Simulation summary

compound & symmetry & system & method & remark & result \\
\hline
ordered Ba₀.₅Sr₀.₅NbO₃ & Fm3̄m & yttrium dopant on a strontium site, 1 in 4 & PBE & doubtful & mean density of states in a window of roughly ±0.4 eV centred on E_F 0.308 states/eV per atom \\
Zr2GaSb & Amm2 & - & PET-OMAD-S (machine-learned potential) & - & volume per atom 20 Å³/atom \\
GaIn₂Te₃ & Immm & neutral tellurium vacancy (site 1 of 2), 30-atom cell & LDA & - & mean density of states in a window of roughly ±0.4 eV centred on E_F 0.443 states/eV per atom \\
Cu3Au-type Ni₃Pt & - & - & PBE & - & mean density of states in a window of roughly ±0.2 eV centred on E_F 1.561 states/eV per atom; spin polarization P close to the Fermi level -66.33 %; max. atomic spin moment m_s 0.734 μ_B \\
MoSi₄C₅ & P3m1 & gallium dopant on a silicon site (site 4 of 4), 1 in 16 & r2SCAN & - & mean density of states in a window of roughly ±0.4 eV centred on E_F 0.144 states/eV per atom \\
Sc₂Ge₂Te₅ & P3̄m1 & neutral scandium vacancy, 36-atom cell & rev-vdW-DF2 & - & average outward breathing displacement of the defect's nearest neighbours 0.004 Å; maximum atomic displacement in the host lattice 0.408 Å \\
WTi₃CN & Imm2 & neutral interstitial hydrogen, 30-atom cell & PBE & - & maximum atomic displacement in the host lattice 0.017 Å \\
GeBiSbS4 & R3m & neutral Bi-on-Ge antisite, 28-atom cell, from the pure elements & vdW-DF-C09 & doubtful: it includes the strain energy of another functional's geometry & defect formation enthalpy ΔH_f 0.1 eV \\
PbGe(110) surface & F4̄3m & 6.8 Å film & PBE & - & mean NN distance 2.801 Å; vertical distance between the film's topmost and bottommost nuclei 5.299 Å; minimum interatomic distance 2.793 Å \\
zinc-blende MgSe & F-43m & (110) surface, 12.6 Å film & r2SCAN & - & surface energy 0.5 J/m^2 \\
Al₄Ni₃Pt & Cmmm & - & PET-OMat-S (machine-learned potential) & - & K_0 164 GPa \\
Sn₅MgO₆ & Pmm2 & 2D slab, 1 layer & HSE06@PBE & - & calculated bandgap 3.6 eV \\
Sr3Ca2O5 & C2/m & - & LDA & - & cell parameter a 11.55 Å; unit-cell edge length b 3.486 Å; cell parameter along the c axis 8.565 Å; mass density 4.687 g/cm3; mean NN distance 2.409 Å; angle between the a and c axes of the conventional cell 119.6 deg \\
diantimony trisulfide & C2/m & 2D slab, 2 layers & r2SCAN+D3(BJ) & - & EA 4.8 eV \\
GaYO₃ & R3c & - & LDA & - & aggregate shear-wave velocity V_S 3.420 km s⁻¹; elastic Debye temperature θ_D 512.2 K \\
Al₅Ni₄Pt & P4/mmm & - & PBEsol & - & volume per atom 12 Å³/atom \\